Calculated properties

1. Al2Au4BiSb2Sn3 (space group I-42m, no. 121): hybrid DFT (HSE06) density of states within about 0.4 eV of the Fermi energy 0.339 states/eV per atom